Within r2SCAN, interstitial H next to interstitial H in monoclinic HfO2 (space group P21/c) (net spin 1 μB at charge -1 and 0 μB at charge -2, in a metastable form at charge -2) (remark: one charge is never the lowest (negative U); the pair isn't bound at some charges; such energies were too low in their lab check) is found to have a vertical photoionization energy for electron emission from charge state -2 of 3.75 eV.